gallium phosphide, Ta(Ga), neutral charge state, spin moment 2 μB, defect density 1×10²⁰ cm⁻³ by HSE06 (partly with r²SCAN force constants) + T-matrix and Boltzmann transport (remark: the same calculation in r2SCAN missed its lab check; leaves out scattering by the defect's spin or reorientation; from a small supercell, whose images affect the defect strongly) => average inverse relaxation time for phonon-defect scattering at 0.5 THz (mass term only) 0.024 ns⁻¹, average inverse relaxation time for phonon-defect scattering at 1 THz (mass term only) 0.54 ns⁻¹, average inverse relaxation time for phonon-defect scattering at 1.5 THz (mass term only) 5.6 ns⁻¹, average inverse relaxation time for phonon-defect scattering at 2 THz (mass term only) 79 ns⁻¹, average inverse relaxation time for phonon-defect scattering at 3 THz (mass term only) 42 ns⁻¹
4H-SiC (space group P63mc), Cr on C's site, 4H polytype, quasi-cubic (k) C site, charge +1, 3 unpaired electrons, Cr relaxed off the site, like an interstitial beside a vacancy, no free-carrier scattering, 1e20 defects/cm³ by PBEsol (partly with r²SCAN force constants) + T-matrix and Boltzmann transport (remark: the same calculation in r2SCAN missed its lab check on dopants that give free carriers; leaves out scattering by the defect's spin or reorientation; from a small supercell, whose images affect the defect strongly) => average inverse relaxation time for phonon-defect scattering at 2 THz (mass term only) 0.18 ns⁻¹, average inverse relaxation time for phonon-defect scattering at 3 THz (mass term only) 1.1 ns⁻¹, average inverse relaxation time for phonon-defect scattering at 4 THz (mass term only) 4.6 ns⁻¹, average inverse relaxation time for phonon-defect scattering at 6 THz (mass term only) 60 ns⁻¹, average inverse relaxation time for phonon-defect scattering at 8 THz (mass term only) 90 ns⁻¹, average inverse relaxation time for phonon-defect scattering at 12 THz (mass term only) 43 ns⁻¹